Computed values

According to DFT-HSE06, a dangling bond on Si back-bonded to one Ge, one O and one Si near the interface between SiO2 and Si0.5Ge0.5(001) strained to the Si lattice (0.7 Å into the Si0.5Ge0.5 from interface 2, total charge +1, reaction: among the atoms of Si-H + H in a bond of the channel, a step that breaks Si-H and Si-H and forms Si-Si and H-H) (remark: one path at one site in one model; a more direct path may be much lower; the H2 is bound to the site; this method missed its lab check) has an energy of the transition state relative to the neutral dangling bond alone, H2 in the gas and a hole at the valence edge of Si0.5Ge0.5 of 1.11 eV.